{"formula": "SiO2", "sg": "C2/m", "experimental value": "SiO2 (amorphous): electron mass 0.5 m_e (film, tunnelling effective mass, thermally grown thin oxide, Fowler-Nordheim tunnelling)", "xc": "PBEsol", "effective mass of electrons [m_0]": 0.66}
{"formula": "Ca2PbO4", "sg": "I4/mmm", "case": "on the lattice of Ca2ZrO4", "xc": "PBEsol", "effective mass of electrons [m_0]": 0.42}
{"formula": "monoclinic ZrO2", "xc": "vdW-DF2", "effective mass of electrons [m_0]": 2.32}
{"formula": "LiLa2FeO6", "sg": "R-3", "case": "-2% biaxial strain in the (11-20) plane", "xc": "PBEsol", "remark": "not the ground state; doubtful", "effective mass of electrons [m_0]": 1.07}